| formula | space group | method | remark | net magnetization [Bohr magnetons per atom] |
|---|---|---|---|---|
| Cs2SSc2Te3 | P3m1, no. 156 | r2SCAN+rVV10 | - | 0.00 |
| Al2InZr | I4/mmm, no. 139 | r²SCAN | - | 0.00 |
| CuSiTi | I4/mmm, no. 139 | r²SCAN | - | 0.00 |
| B4C5Ti7 | R-3m, no. 166 | r²SCAN | - | 0.00 |
| Cd2Cl12Zn5 | Cm, no. 8 | r2SCAN+rVV10 | - | 0.00 |
| LiPr4CuO8 | Cmmm | r²SCAN | 4f moments left out | 0.00 |
| Cu2Ni3Sc | P6_3mc, no. 186 | r²SCAN | - | 0.00 |
| CsSc2Se3 | P-3m1, no. 164 | r²SCAN | - | 0.00 |
| SeSnZr | P4/nmm, no. 129 | r²SCAN | - | 0.00 |
| KAlTe2 | R3 | r2SCAN+rVV10 | - | 0.00 |
| Bi2MnS4 | C2/m, no. 12 | r2SCAN+rVV10 | - | 0.00 |
| Lu2NbO8Pa | I-4, no. 82 | HSE06 | - | 0.00 |